First-principles data

With r2SCAN+rVV10, we obtain for the (001) surface of PdNi4Cu4 (I4/mmm) (5.3 Å film) (remark: doubtful: it includes the strain energy of another functional's geometry) a surface energy of 2.35 J/m².

Calculations on the Hf$_6$VAs$_2$ (10$\bar{1}$0) surface (P$\bar{6}$2m) (12.7 Å thick film) with PBEsol yield a surface energy of 1.68 J/m².